| crystal | symmetry | system | functional | remark | result |
|---|---|---|---|---|---|
| strontium magnesium nickel oxide SrMg7Ni16O32 | I-42m | - | r2SCAN+U | - | formation energy -1.54 eV/atom |
| LuV2O6 | P-1 | - | r2SCAN+U | - | density 5.89 g/cm³; energy above competing phases 65 meV/atom |
| Sc-Ni-Ir compound Sc4NiIr3 | I4/mmm | (100)-oriented surface | r²SCAN | - | work function 4.02 eV |
| distorted-rutile niobium(IV) oxide | I41/a | Ga(i) center | r²SCAN | with the framework broken | binding energy of one added Ga atom -2.75 eV |
| titanium germanide Ti6Ge5 | Ibam | (010)-oriented surface | r²SCAN | - | surface energy 1.59 J/m2 |
| GaO3Si | P-31m | - | a fit to the RPA's screening (on r2SCAN's bands) | - | inverse range of the screening 1.41 Å⁻¹ |
| TaW | Fd-3m | interstitial Zn | r²SCAN | - | volume that one added Zn atom takes up 22.4 Å³; change of the cell's net moment with one Zn atom added 0.00 μB |
| nickel boride Ni4B3 | C2/c | Si(i) center | r²SCAN | with one B atom pushed out of its site, with the framework broken | binding energy of one added Si atom -1.79 eV |
| AgAsIn2Se2 (010) surface | Cc | slab: large | the study of adsorption in HSE06+D4 (starting from r2SCAN's structures) | - | adsorption energy of CO by HSE06+D4 -0.36 eV |
| lead indium telluride Pb4InTe5 | I4/mmm | - | r2SCAN+rVV10 | - | magnetic moment 0.00 μB/atom |
| Ag-Zn-Ga compound Ag2ZnGa | Pmm2 | - | r²SCAN | - | density 8.89 g/cm³; energy above competing phases 42 meV/atom; cohesive energy 2.50 eV/atom; states at Fermi level 0.26 per eV per atom |
| magnesium titanium nitride MgTi3N | Pm-3m | - | r²SCAN | - | formation energy -0.78 eV/atom |
| Ba2TaN3 | C2/c | - | r²SCAN | - | density 6.79 g/cm³; energy above competing phases -256 meV/atom; cohesive energy 5.72 eV/atom |
| La-Ag-Bi compound LaAg2Bi2 | Cmcm | - | r2SCAN+rVV10 | - | formation energy -0.53 eV/atom |
| hafnium gallium carbide Hf5Ga2C3 | R-3m | - | r²SCAN | - | magnetic moment 0.00 μB/atom |
| barium yttrium oxide | Pnma | - | r2SCAN for the defects, against the other code's G0W0 band edges | - | p-type doping limit above G0W0's valence-band top 1.17 eV; n-type doping limit below G0W0's conduction-band bottom 0.30 eV |